* Fe4Ni in I4/mmm, (001) surface, 21.3 Å film: revPBE density of states within about 0.2 eV of the Fermi level 0.941 states/eV per atom, spin polarisation near the Fermi level -66.18 %, largest spin moment on one atom 3.039 μB
* CuGaSSe(11-20) in P3m1, no. 156, 7.7 Å film: DFT-PBE ionization energy 5.11 eV
* WTiC2 in P-6m2, no. 187, neutral antisite Ti on the W sublattice, 32-atom cell: DFT-r2SCAN mean outward shift of the defect site's first shell of neighbours 0.019 Å, largest shift of a host atom 0.046 Å
* SnGeSi2O8 in Cmm2, H substituting for O (next to 1 Ge, 1 Si and 1 Sn), 6.25% H: PBEsol0 (remark: doubtful) net spin moment of the cell 0.000 μB, largest spin moment on one atom 0.000 μB
* SrAg2Hg(001) in Cmcm, no. 63, 11.3 Å film: DFT-PBE work function 3.62 eV
* 2H-SnS2 in P-3m1, no. 164, two-dimensional (2D) nanosheet, 1 layer: DFT (LDA) (remark: doubtful: it includes the strain energy of another functional's geometry) formation energy -0.48 eV/atom
* HgGaAlO4(11-20) in R3m, no. 160, 7.8 Å film: DFT (LDA) ionization energy 6.82 eV
* cubic Ag2O in Pn-3m, (111) surface, 5.4 Å film: PBE+D3(BJ) theoretical smallest direct gap 0.714 eV; vs measured: bulk Ag2O (Pn-3m): band gap 1.4 eV